DFT results

Within LDA, 6.25 cat.% La-doped tetragonal (P42/nmc) HfO2 with charge-compensating vacancies on 1.56% of the oxygen sites and the dopants filling consecutive cation planes perpendicular to the c axis of the polar phase (Hf30La2O63 periodic cell, no epitaxial constraint, relaxed lattice) (remark: not checked against measurements; the tetragonal cell is distorted, and is tetragonal only on average) is found to have a calculated band gap (counting any defect levels) of 4.12 eV.